1. MgRhTeO6 (No. 163): HSE06 hybrid DFT calculated direct band gap 1.02 eV
2. Sc2MgAg6 (No. 12): r2SCAN meta-GGA maximum ρλ over the transport axes 20.9 ×10⁻¹⁶ Ω m²
3. Ba2LaF6 (No. 71): r2SCAN meta-GGA stiffness matrix element C11 113 GPa, stiffness matrix element C12 55.5 GPa, stiffness matrix element C13 33.7 GPa, stiffness matrix element C22 96.4 GPa, stiffness matrix element C23 56.3 GPa, stiffness matrix element C33 113 GPa
4. Sr2FeIr2 (No. 71): r2SCAN meta-GGA m(Ir) 0.19 Bohr magnetons